Calculated properties

We ran PET-OMat-S+D3(BJ) (machine-learned potential) on trigonal MgZnO2 [P3m1] (+1.6% biaxial strain in the (0001) plane) and found that its V/N is 12 A^3/atom.